Computed values

AlC$_4$SiTi$_6$ (#187) by DFT (PBEsol) → mean density of states in a window of roughly ±0.4 eV centred on E$_F$ 0.311 states/eV per atom
GeSi$_5$W$_3$ (#42), gallium dopant on a silicon site (Ga$_\text{Si}$) (next to 3 Ge, 2 Si and 5 W), 1 in 15 by DFT (PBE) → mean density of states in a window of roughly ±0.4 eV centred on E$_F$ 0.192 states/eV per atom
B$_3$V$_2$ (#63), carbon dopant on a boron site (C$_\text{B}$) (site 3 of 3), 8.33% C by TPSS → mean density of states in a window of roughly ±0.4 eV centred on E$_F$ 0.424 states/eV per atom
ordered Zr$_{0.25}$Ti$_{0.75}$Si$_2$ (#38), neutral titanium vacancy defect (v$_\text{Ti}$) (site 2 of 2), 36-atom cell by DFT (PBEsol) → mean density of states in a window of roughly ±0.4 eV centred on E$_F$ 0.269 states/eV per atom
Al$_3$Co$_2$FeNi$_2$ (#107), neutral antisite cobalt on the aluminum sublattice (Co$_\text{Al}$) (site 1 of 3), 32-atom cell by DFT (PBEsol) → mean density of states in a window of roughly ±0.4 eV centred on E$_F$ 0.704 states/eV per atom, spin polarization P close to the Fermi level -31.71 %, M$_{tot}$ per cell 21.38 Bohr magnetons, largest local magnetic moment (spin contribution) 2.729 Bohr magnetons
Sn3Si (P-4m2) by DFT (PBE) → mean density of states in a window of roughly ±0.4 eV centred on E$_F$ 0.073 states/eV per atom
Ta (Im-3m), neutral Ta interstitial, 32-atom cell by DFT (PBEsol) → mean density of states in a window of roughly ±0.4 eV centred on E$_F$ 1.022 states/eV per atom
ordered Hf$_{0.2}$Zr$_{0.8}$N (#166), boron dopant on a nitrogen site (B$_\text{N}$) (site 3 of 3), 20% B by DFT (PBEsol) → mean density of states in a window of roughly ±0.4 eV centred on E$_F$ 0.344 states/eV per atom